Computed values

When CaPd2Zn3 (Cmcm, #63) is calculated with DFT-r2SCAN, the states at the Fermi level is 0.36 per eV per atom.
We ran DFT-r2SCAN on ZrTiGa2 (P4/mmm) and found that its states at the Fermi level is 0.51 per eV per atom.
We ran DFT-r2SCAN on La3Zn4Si2 (C2/m) and found that its states at the Fermi level is 0.62 per eV per atom.
We ran DFT-r2SCAN on MnGeO (P1) and found that its states at the Fermi level is 0.27 per eV per atom.